Formula  Functional  Remark  Reaction threshold energy from thermochemistry at 0 K [eV]
ionizing collision of an electron with a free RuCl(OH) molecule producing Ru(OH) + Cl⁺ + 2e  r2SCAN-D4//ωB97X-D3(BJ)  not checked against measurements  17.41
gas-phase ion-pair formation e⁻ + InMe(SiMe3) → In(SiMe3)⁺ + CH3⁻ + e⁻  B2GP-PLYP-D3(BJ)//ωB97X-D3(BJ)  not checked against measurements  7.63
gas-phase dissociative ionization e⁻ + GaH2Ph → GaH2⁺ + Ph + 2 e⁻  CCSD(T)//ωB97X-D3(BJ)  not checked against measurements  10.79
ionizing collision of an electron with a free HfCl₃(NCO) molecule producing HfCl₂(NCO) + Cl⁺ + 2e  r2SCAN-D4//ωB97X-D3(BJ)  not checked against measurements  18.31